DFT results

orthorhombic zirconium disulfide (100) (space group Pca21, #29), 12.8 Å film by optB88-vdW (remark: doubtful: it includes the strain energy of another functional's geometry) -> surface energy 1.2 J/m²
tetragonal cupric oxide (101) (space group P42/mmc, #131), 10.1 Å film by PBE (remark: doubtful: it includes the strain energy of another functional's geometry) -> surface energy 0.5 J/m²
rhombohedral ScInO3 (11-20) (space group R3c, #161), 10.8 Å film by PBEsol -> surface energy 1.4 J/m²
tetragonal Ga3AsSb2 (100) (space group I-4m2, #119), 4.2 Å film by r2SCAN+D4 (remark: doubtful: it includes the strain energy of another functional's geometry) -> surface energy 0.6 J/m²
trigonal C2Si (11-20) (space group P3m1, #156), 8.8 Å film by Tersoff (force field) -> surface energy 1.2 J/m²
monoclinic Si5C3Ge2 (100) (space group C2, #5), 15.3 Å film by RPBE (remark: doubtful: it includes the strain energy of another functional's geometry) -> surface energy 1.4 J/m²
rhombohedral GaAlSb2 (11-20) (space group R3m, #160), 11.0 Å film by PBEsol+D3 (remark: doubtful: it includes the strain energy of another functional's geometry) -> surface energy 0.8 J/m²
trigonal Pt2Al3 (0001) (space group P-3m1, #164), 5.2 Å film by PET-OMat-S (machine-learned potential) -> surface energy 1.3 J/m²
monoclinic Pb2Be2MgS5 (100) (space group C2/m, #12), 6.4 Å film by PET-OMAD-S (machine-learned potential) -> surface energy 0.1 J/m²
alpha-cristobalite silica (001) (space group P41212, #92), 5.3 Å film by SevenNet-l3i5+D3(BJ) (machine-learned potential) -> surface energy 2.1 J/m² [experimental value: SiO2 (phase not stated): mean surface energy 0.287 J/m²]
beta-brass (CuZn) (space group Pm-3m), (110) surface, 10.3 Å film by PBE (remark: doubtful: it includes the strain energy of another functional's geometry) -> surface energy 1.5 J/m²
orthorhombic CsLi2Cl3 (110) (space group Cmcm, #63), 14.6 Å film by MACE-MPA-0+D3(BJ) (machine-learned potential) -> surface energy 0.2 J/m²